Simulation summary

CoZr4P [P4/mcc, #124]
functional: r2SCAN+rVV10, for the best-conducting or the mean polarisation
energy of the lowest plasmon for the best-conducting or the mean polarisation: 17.73 eV

RbCd2 [P63/mmc], temperature: 100
functional: PET-OMAD, anharmonic (SCPH), on a structure that the potential relaxed and DFT didn't
lowest static frequency in the superlattice at 100 K by SCPH in a learned potential: 14 cm⁻¹
static frequency of the softest mode that doubles the cell at 100 K by SCPH in a learned potential: 16 cm⁻¹
static frequency of the lowest optical mode at Γ at 100 K by SCPH in a learned potential: 37 cm⁻¹
anharmonicity σ, with zero-point motion, at 100 K by SCPH in a learned potential: 0.46
volume at 100 K by SCPH in a learned potential: 31.13 Å³ per atom
vibrational free energy at 100 K by SCPH in a learned potential: -3.8 meV per atom

Mg2TiO4 [P4122]
functional: r2SCAN
calculated least direct gap: 3.97 eV

defect chalcopyrite ZnGa2Te4 [I-4]
functional: r2SCAN
least direct gap in r2SCAN, from whose bands the model starts: 1.56 eV
experiment: band gap 1.35 eV (defect chalcopyrite, 298 K)